Simulation summary

In-Ga-O in the amorphous phase (In:Ga at. ratio 1:5), Ga atom (neighbours O at 1.84, 1.84 and 1.86 Å; H at 1.67 and 1.93 Å; nearest metal In at 2.91 Å; 1.61 Å from the defect) at an O vacancy holding two H (charge 0; as two H on metals; the missing O was bonded to 1 In and 2 Ga; nearest metals Ga at 1.6 Å, Ga at 2.1 Å, In at 2.4 Å, Ga at 3.2 Å and Ga at 3.6 Å) / r2SCAN (remark: such values missed their lab check; a learned potential made the glass) / ⁷¹Ga quadrupole coupling C_Q (eQV_zz/h): 31.4 MHz / asymmetry parameter of the nuclear quadrupole interaction: 0.17
hydroxylated rutile SnO2(110) with 4.7 terminal and 4.7 bridging OH per nm², O atom (in C2H3O2; bonded to C; accepting an H bond from O) of the adsorbed product of the step OH* + AcOH → OAc* + H2O, coverage 0.78 per nm² / HSE06 ΔSCF on r2SCAN+rVV10 geometries (remark: not checked against measurements; the product may have lower forms) / O 1s XPS chemical shift referenced to the O atom bonded to C in the free AcOH molecule: -1.16 eV
dissociation of Si3H8* into SiH3SiH2SiH2* and H* on the Si-terminated C54 TiSi2(111) surface precovered with 5.9 I atoms/nm², 1.36 nm² cell / harmonic transition-state theory on r2SCAN+rVV10//rev-vdW-DF2 (remark: the same calculation in rev-vdW-DF2 missed its lab check on clean surfaces' barriers; the layer has a lower arrangement that the search missed; the layer rearranges into a higher form than its reference, and a lower one may exist; any barrier to entering the layer is left out) / decadic logarithm of the reactive sticking coefficient at 300 °C in the absence of blocking by the layer: -7.1
elementary step SiH2Cl2* → SiHCl2* + H* on the F-precovered (5.1 per nm²) Si-terminated IrSi(011) surface, axes b < a < c, 1.57 nm² cell / optB88-vdW//rev-vdW-DF2 (remark: the same calculation in rev-vdW-DF2 missed its lab check on clean surfaces' barriers) / activation energy of the reverse reaction from the separately adsorbed products: 1.32 eV
zinc-blende GaAs, Ta interstitial defect, charge +1, spin 1, about C3v symmetry, nucleus: Ga with 4 As at 2.44 to 2.45 Å, 4.7 Å from the atom with the most spin, mean of 6 alike / PBEsol on HSE06 geometries (remark: the isotropic part lacks core polarization) / Fermi contact term for ⁶⁹Ga: 24.8 MHz / anisotropic part (A∥ − a_iso)/2 of the ⁶⁹Ga hyperfine interaction: 0.99 MHz
GeS2 in the amorphous state, one CH4 molecule, at one cell's lowest site, centred 2.98 Å from the nearest atom of the undisturbed glass, closest contact H to S 2.77 Å, at rest / r2SCAN+rVV10 (remark: a learned potential made the glass) / highest harmonic normal-mode frequency of the gas species with the glass network fixed: 3150 cm^-1 / 2nd highest harmonic frequency from the guest-only partial Hessian: 3120 cm^-1 / 3rd highest harmonic vibrational wavenumber of the guest in the rigid glass: 3110 cm^-1 / 4th highest harmonic normal-mode frequency of the gas species with the glass network fixed: 3000 cm^-1 / 5th highest harmonic normal-mode frequency of the gas species with the glass network fixed: 1540 cm^-1 / 6th highest harmonic normal-mode frequency of the gas species with the glass network fixed: 1530 cm^-1
rutile TiO2, substitutional Co impurity at the Ti site, charge +1, spin 1, about C1 symmetry, nucleus: O with 3 Ti at 1.90 to 2.02 Å, 2.83 Å from the atom with the most spin / r2SCAN on HSE06 geometries (remark: this charge is never the stable one; in a test radical the isotropic part was over 25% off the all-electron value) / ¹⁷O isotropic hyperfine coupling constant: -1.61 MHz / ¹⁷O dipolar hyperfine coupling T (A∥ = a_iso + 2T): -1.63 MHz
monoclinic HfO2(010) between TiN(001) electrodes with 3.7 more O per nm², Hf atom (bonded to 6 O at 1.99 to 2.27 Å; 3.4 Å from the defect's centre; 3.5 Å into the monoclinic HfO2(010) from the electrode's outer plane) at La on Hf's site (2.8 Å into the monoclinic HfO2(010) from the electrode's outer plane) in a stack / LAK ΔSCF on r2SCAN geometries (remark: atoms' shifts narrowly missed their lab check; one small model of the interface; without the defect, a final state screened by an electron from the metal, up to 1 eV under the poorly screened one; the frozen core made Hf's shifts 21% too large in test molecules) / change in the same atom's Hf 4f binding energy on introducing the defect: -0.32 eV
silicon-doped GaP (F-43m) with a dopant concentration of 3.9×10²⁰ atoms/cm³ (1.56% of the phosphorus replaced), periodic array of neutral dopants, at the undoped r2SCAN lattice, no spin-orbit coupling / r2SCAN (remark: not checked against measurements) / ΔE_V on doping (host-core aligned): 0.114 eV / retained spectral weight at the valence band maximum (VBM): 85 % / silicon character of the valence band edge: 4.9 % / dopant-induced CB edge shift (host-core reference): 0.021 eV / spectral weight P_Km(k) of the conduction band edge state: 99 % / atom-projected weight of Si at the conduction band edge E_C: 0.3 %
β-Ga2O3 (C2/m), substitutional Li impurity at the Ga site, charge 0, at a 4-fold site of Ga, Cs symmetry / RPBE at r2SCAN's lattice / mean separation of the defect's lithium atom from 4 neighbouring oxygen atoms: 1.868 Å
adlayer of atomic Ni on Ni/Si-terminated NiSi(010) (axes b < a < c), 1.16 nm² cell / rev-vdW-DF2 (remark: not checked against measurements; the surface itself rearranges; at best metastable in rev-vdW-DF2; may be far too high, as forms that rebuild the surface were set aside) / ΔE_f per adsorbate at 23.4 nm^-2 vs. Ni(s), mean: 0.04 eV
low-density a-InGaZnO4 model with ρ = 4.75 g·cm⁻³, In atom (neighbours O at 2.13, 2.15, 2.15, 2.24, 2.29 and 2.50 Å; nearest metal Ga at 3.09 Å; 2.07 Å from the defect) at an O vacancy (charge +1; the missing O was bonded to 1 In, 1 Ga and 2 Zn; nearest metals Ga at 2.0 Å, In at 2.1 Å, Zn at 2.7 Å, Zn at 2.8 Å and In at 3.3 Å) / HSE06 on r2SCAN geometries (remark: not checked against measurements; a learned potential made the glass; this method's Ga and In couplings were 30 to 70% too small in two measured radicals; the isotropic part lacks core polarization; this form is never the stable one in HSE06) / ¹¹⁵In Fermi contact hyperfine coupling: 112 MHz / smallest-magnitude eigenvalue of the In-115 hyperfine matrix: 111 MHz / middle eigenvalue of the In-115 hyperfine matrix (ordered by magnitude): 112 MHz / largest-magnitude principal value of the ¹¹⁵In hyperfine tensor: 115 MHz